## Co2PdNi5 (R3m)
PET-OMat-S (machine-learned potential) results
bulk modulus: 184 GPa

## CoPdPt2Se6 (R-3)
PBEsol results
bulk modulus: 68 GPa

## La3Ni2Ge2 (Immm)
PBEsol results
bulk modulus: 72 GPa

## Zr4PtGa (P4/mcc)
PET-OMat-S (machine-learned potential) results
bulk modulus: 111 GPa

## Na2LiCa6N3Se3 (C2/m)
PET-OMAD-S (machine-learned potential) results
bulk modulus: 56 GPa

## BiSbIn6S12 (Pm)
PET-OMAD-S (machine-learned potential) results
bulk modulus: 31 GPa

## Sc5GeS5 (C2/m)
PET-OMat-S (machine-learned potential) results
bulk modulus: 78 GPa

## MnFe3Co2 (Cmmm)
MEAM (force field) results
bulk modulus: 192 GPa

## L12 Fe3Ni
MACE-MPA-0 (machine-learned potential) results
bulk modulus: 131 GPa

## Ba2SrAlO (P4/mmm)
PBEsol results
bulk modulus: 38 GPa

## LaMo2Si2C (P4/mmm)
MACE-MPA-0 (machine-learned potential) results
bulk modulus: 176 GPa

## GaAl2B2As5 (R3m)
PBEsol results
bulk modulus: 86 GPa